a-In–Ga–Zn–O with cation ratio In:Ga:Zn = 1:2:1, O atom (bonded to 1 In, 1 Ga and 2 Zn at 1.86 to 2.34 Å), no defects, quench #6
functional: HSE06 on r²SCAN geometries
remark: such values missed their lab check; a learned potential made the glass
electric quadrupole coupling constant C_Q of the O-17 nucleus: 2.42 MHz

bixbyite dysprosia, aluminum at the dysprosium position, Wyckoff 8a site with 6 O neighbours, mean distance 2.28 Å, chemical potentials set to the elemental phases
functional: rev-vdW-DF2 with HSE06 band edges
remark: the guest's 4f shell is frozen; not checked against measurements
midgap formation energy: 2.70 eV